Simulation summary

## Li2Mg2BiAs in P-4m2, tetragonal, Cd_Mg defect, 1 of 8 replaced
DFT-r2SCAN results
substitution energy: 0.8 eV

## PbTe3 in P4/nmm, Cl substituting for Te (next to 6 Te), 1 in 24
DFT-r2SCAN results
remark: doubtful
substitution energy: -0.7 eV

## CoWP2 in P63/mmc, hexagonal, Ni_Co defect, 1 of 8 replaced
SCAN results
remark: doubtful: it includes the strain energy of another functional's geometry
substitution energy: 0.0 eV

## HfZr4MoN6 in P3m1, trigonal, Ta_Zr defect (site 1 of 4), 1 of 16 replaced
DFT-PBEsol results
substitution energy: 1.1 eV

## CaMgAg4 in F-43m, cubic, Li_Mg defect, 1 of 4 replaced
r²SCAN+D3(BJ) results
remark: doubtful: it includes the strain energy of another functional's geometry
substitution energy: 0.0 eV

## V2Pt9Au in P4/mmm, tetragonal, Ni_Pt defect (site 4 of 4), 1 of 18 replaced
OFR2 results
remark: doubtful: it includes the strain energy of another functional's geometry
substitution energy: 0.2 eV

## zincblende magnesium telluride, As_Te defect, 1 of 16 replaced
DFT (LDA) results
remark: doubtful: it includes the strain energy of another functional's geometry
substitution energy: 2.1 eV

## RhInBi in F-43m, cubic, Ir_Rh defect, 1 of 8 replaced
MS-PBEl results
remark: doubtful: it includes the strain energy of another functional's geometry
substitution energy: 0.6 eV

## TaO2 in I41/a, V substituting for Ta, 1 in 8
vdW-DF-cx results
remark: doubtful: it includes the strain energy of another functional's geometry
substitution energy: 0.2 eV

## Pt2CuAl in P4/mmm, tetragonal, Ge_Pt defect, 1 of 16 replaced
r²SCAN+SOC results
remark: doubtful: it includes the strain energy of another functional's geometry
substitution energy: 2.1 eV

## Y4RhAl in F-43m, cubic, Ag_Rh defect, 1 of 4 replaced
r²SCAN+SOC results
substitution energy: 1.7 eV

## ordered Ag2S0.5Se0.5 in P4mm, tetragonal, Pb_Ag defect, 1 of 16 replaced
DFT (LDA) results
remark: doubtful: it includes the strain energy of another functional's geometry
substitution energy: 0.3 eV